Pd4Cu3As2 in P-3m1 / DFT-r2SCAN / resistivity times mean free path along worst axis: 29.9 ×10⁻¹⁶ Ω m²
NaPHSe3 in C2/m / DFT-r2SCAN / electron density of states mass: 0.50 m_e / effective density of conduction states at 300 K: 8.9e+18 per cm³ / distance to the next conduction band: 0.12 eV / hole mass: 0.93 m_e / hole density of states mass: 2.0 m_e / effective density of valence states at 300 K: 7e+19 per cm³
La2Au7Al3 in P2/m / DFT-r2SCAN / interband ε2 (3 eV): 9.0 / interband ε2 (5 eV): 7.2
KLiHg2Cl6 in R-3 / r2SCAN+rVV10 shifted to the HSE06 gap / onset of direct absorption at 1 per μm: 4.30 eV / calculated onset above band gap: 0.41 eV / onset of direct absorption at 10 per μm: 4.77 eV / direct absorption at 589 nm: 0.00 per μm / efficiency of an ideal solar cell 0.5 μm thick by direct absorption: 0.0 %